Simulation summary

B3LYP run on CaFeS2O8 in C2/m finished: elastic Debye temperature = 458.0 K